{"compound": "MgAl2GeN4", "space_group": "I-42m", "method": "an optimally tuned hybrid (PBE-based, with a spin-orbit correction)", "theoretical smallest vertical gap minus fundamental gap at the optimally tuned hybrid level [eV]": 0.00}
{"compound": "Ag2GaAlSe4", "space_group": "I-4", "method": "an optimally tuned hybrid (PBE-based, with a spin-orbit correction)", "theoretical smallest vertical gap minus fundamental gap at the optimally tuned hybrid level [eV]": 0.00}
{"compound": "PaSbO5", "space_group": "Pmma", "method": "an optimally tuned hybrid (PBE-based, with a spin-orbit correction)", "theoretical smallest vertical gap minus fundamental gap at the optimally tuned hybrid level [eV]": 0.50}
{"compound": "P4O7", "space_group": "P21/c", "method": "an optimally tuned hybrid (PBE-based)", "theoretical smallest vertical gap minus fundamental gap at the optimally tuned hybrid level [eV]": 0.14, "tuned percentage of short-range HF exchange [%]": 45.7, "Wannier spread Ω of the orbital used for tuning [Å²]": 1.89}
{"compound": "Mg2CdZn2Se5", "space_group": "Imm2", "method": "an optimally tuned hybrid (PBE-based, with a spin-orbit correction)", "theoretical smallest vertical gap minus fundamental gap at the optimally tuned hybrid level [eV]": 0.00}
{"compound": "GeSCl2", "space_group": "Pnna", "method": "an optimally tuned hybrid (PBE-based, with a spin-orbit correction)", "theoretical smallest vertical gap minus fundamental gap at the optimally tuned hybrid level [eV]": 0.08}
{"compound": "ZnGa2O4 spinel", "method": "an optimally tuned hybrid (PBE-based, with a spin-orbit correction)", "theoretical smallest vertical gap minus fundamental gap at the optimally tuned hybrid level [eV]": 0.19}
{"compound": "CuCdVO4", "space_group": "Cmcm", "method": "an optimally tuned hybrid (PBE-based, with a spin-orbit correction)", "theoretical smallest vertical gap minus fundamental gap at the optimally tuned hybrid level [eV]": 0.10}
{"compound": "M'-LuTaO4", "method": "an optimally tuned hybrid (PBE-based, with a spin-orbit correction)", "theoretical smallest vertical gap minus fundamental gap at the optimally tuned hybrid level [eV]": 0.31}
{"compound": "KBiO2", "space_group": "C2/c", "method": "an optimally tuned hybrid (PBE-based, with a spin-orbit correction)", "theoretical smallest vertical gap minus fundamental gap at the optimally tuned hybrid level [eV]": 0.00}
{"compound": "CuCdGaS3", "space_group": "Cm", "method": "an optimally tuned hybrid (PBE-based, with a spin-orbit correction)", "theoretical smallest vertical gap minus fundamental gap at the optimally tuned hybrid level [eV]": 0.00}
{"compound": "Au2SbS2", "space_group": "C2/m", "method": "an optimally tuned hybrid (PBE-based, with a spin-orbit correction)", "theoretical smallest vertical gap minus fundamental gap at the optimally tuned hybrid level [eV]": 0.43}
{"compound": "AgMg2GaTe4", "space_group": "I-42m", "method": "an optimally tuned hybrid (PBE-based, with a spin-orbit correction)", "theoretical smallest vertical gap minus fundamental gap at the optimally tuned hybrid level [eV]": 0.00}
{"compound": "bixbyite In2O3", "method": "an optimally tuned hybrid (PBE-based, with a spin-orbit correction)", "theoretical smallest vertical gap minus fundamental gap at the optimally tuned hybrid level [eV]": 0.00}
{"compound": "TbCu3Te3", "space_group": "Pnnm", "method": "an optimally tuned hybrid (PBE-based)", "remark": "4f levels left out", "theoretical smallest vertical gap minus fundamental gap at the optimally tuned hybrid level [eV]": 0.00, "tuned percentage of short-range HF exchange [%]": 31.2, "Wannier spread Ω of the orbital used for tuning [Å²]": 3.32}
{"compound": "RbScO2", "space_group": "P63/mmc", "method": "an optimally tuned hybrid (PBE-based, with a spin-orbit correction)", "theoretical smallest vertical gap minus fundamental gap at the optimally tuned hybrid level [eV]": 0.50}
{"compound": "PbSb2O6-type CaSb2O6", "space_group": "P-31m", "method": "an optimally tuned hybrid (PBE-based, with a spin-orbit correction)", "theoretical smallest vertical gap minus fundamental gap at the optimally tuned hybrid level [eV]": 0.35}
{"compound": "Cu2MgSnTe4", "space_group": "I-42m", "method": "an optimally tuned hybrid (PBE-based, with a spin-orbit correction)", "theoretical smallest vertical gap minus fundamental gap at the optimally tuned hybrid level [eV]": 0.00}
{"compound": "LaCd3As3", "space_group": "Cmcm", "method": "an optimally tuned hybrid (PBE-based, with a spin-orbit correction)", "theoretical smallest vertical gap minus fundamental gap at the optimally tuned hybrid level [eV]": 0.00}
{"compound": "Ga4SiO8", "space_group": "C2/m", "method": "an optimally tuned hybrid (PBE-based, with a spin-orbit correction)", "theoretical smallest vertical gap minus fundamental gap at the optimally tuned hybrid level [eV]": 0.02}
{"compound": "Rb3AuSn4", "space_group": "Pmmn", "method": "an optimally tuned hybrid (PBE-based, with a spin-orbit correction)", "theoretical smallest vertical gap minus fundamental gap at the optimally tuned hybrid level [eV]": 0.13}
{"compound": "Sr2CdP2", "space_group": "Cmc21", "method": "an optimally tuned hybrid (PBE-based, with a spin-orbit correction)", "theoretical smallest vertical gap minus fundamental gap at the optimally tuned hybrid level [eV]": 0.00}
{"compound": "sulvanite-type Cu3VTe4", "method": "an optimally tuned hybrid (PBE-based, with a spin-orbit correction)", "theoretical smallest vertical gap minus fundamental gap at the optimally tuned hybrid level [eV]": 0.31}
{"compound": "RbCuO", "space_group": "I4/mmm", "method": "an optimally tuned hybrid (PBE-based, with a spin-orbit correction)", "theoretical smallest vertical gap minus fundamental gap at the optimally tuned hybrid level [eV]": 0.00}
{"compound": "Sr2SnSe4", "space_group": "Ama2", "method": "an optimally tuned hybrid (PBE-based, with a spin-orbit correction)", "theoretical smallest vertical gap minus fundamental gap at the optimally tuned hybrid level [eV]": 0.00}
{"compound": "Zn2SiSe4", "space_group": "I-42m", "method": "an optimally tuned hybrid (PBE-based, with a spin-orbit correction)", "theoretical smallest vertical gap minus fundamental gap at the optimally tuned hybrid level [eV]": 0.00}
{"compound": "stannite-type Ag2ZnGeS4", "method": "an optimally tuned hybrid (PBE-based, with a spin-orbit correction)", "theoretical smallest vertical gap minus fundamental gap at the optimally tuned hybrid level [eV]": 0.00}
{"compound": "NaCN2H", "space_group": "Pbcm", "method": "an optimally tuned hybrid (PBE-based)", "theoretical smallest vertical gap minus fundamental gap at the optimally tuned hybrid level [eV]": 0.00, "tuned percentage of short-range HF exchange [%]": 42.9, "Wannier spread Ω of the orbital used for tuning [Å²]": 2.67}
{"compound": "MgBeSi2P4", "space_group": "I-42m", "method": "an optimally tuned hybrid (PBE-based)", "theoretical smallest vertical gap minus fundamental gap at the optimally tuned hybrid level [eV]": 0.00, "tuned percentage of short-range HF exchange [%]": 23.9, "Wannier spread Ω of the orbital used for tuning [Å²]": 2.86}